First-principles data

1. reaction Co(tmeda)Cl2* + SiCl3* → Co(tmeda)Cl* + SiCl4* on Co/Si-terminated CoSi(100), tmeda: tetramethylethylenediamine: optB88-vdW//rev-vdW-DF2 (remark: this method puts whole depositions too far uphill) reaction energy relative to isolated adsorbed species, without coadsorbate interactions 1.43 eV
2. the reaction SiF2CH3* → SiFCH3* + F* on Si-terminated TaSi2(10-12): harmonic transition-state theory on RPBE//rev-vdW-DF2 (remark: the saddle has no imaginary mode on a rigid slab) log10 of the forward rate constant in s⁻¹ at 200 °C 10.0, log10 of the forward rate constant in s⁻¹ at 300 °C 10.4, log10 of the forward rate constant in s⁻¹ at 400 °C 10.7